compound  space group  case  theory  remark  E_f [eV]
Pd2Se3  R-3c  neutral Se-on-Pd antisite, 30-atom cell, Se-rich  OFR2  doubtful: it includes the strain energy of another functional's geometry  1.08
Mn₂CrGeS₆  R3, no. 146  neutral copper interstitial defect, 30-atom cell, from the pure elements  DFT-PBEsol  -  0.76
CaMgIn  P31m, no. 157  neutral antisite magnesium on the indium sublattice (next to 3 Ca and 6 Mg), 27-atom cell, from the pure elements  DFT (LDA)  doubtful: it includes the strain energy of another functional's geometry  1.03
InGa₂P₃  P2, no. 3  neutral vacant phosphorus site (next to 3 Ga and 1 In), 24-atom cell, from the pure elements  r2SCAN+rVV10  -  3.02
cotunnite-type manganese difluoride  -  neutral vacant fluorine site (3-fold site), 24-atom cell, Mn-rich  DFT (r2SCAN)  not the ground state  1.38
TiMo₃Te₈  P6̄m2, no. 187  neutral vacant molybdenum site (site 2 of 2), 36-atom cell, from the pure elements  PET-OMAD-S (machine-learned potential)  doubtful: it includes the strain energy of another functional's geometry  2.80
Ti₂Nb₂C₃  P1̄, no. 2  neutral antisite niobium on the titanium sublattice, 28-atom cell, from the pure elements  DFT-PBEsol  -  0.31
MgPt₂Ni  P4/mmm, no. 123  neutral antisite nickel on the magnesium sublattice, 32-atom cell, from the pure elements  DFT-PBEsol  -  1.49
KCa₂O₆I  R3, no. 146  neutral antisite calcium on the iodine sublattice, 40-atom cell, from the pure elements  DFT (r2SCAN)  doubtful  2.61
Ca₂Cu₇Al₃  P2/m, no. 10  neutral antisite aluminum on the copper sublattice (site 1 of 5), 24-atom cell, from the pure elements  MACE-MPA-0 (machine-learned potential)  -  -0.38
Sr₃IrO₆  P2₁/c, no. 14  neutral vacant oxygen site (site 1 of 3), 40-atom cell, from the pure elements  DFT-PBEsol  not the ground state  2.90
Ti₂FeRh₅B₂  P4/mbm, no. 127  neutral antisite boron on the iron sublattice, 40-atom cell, from the pure elements  DFT (r2SCAN)  -  0.07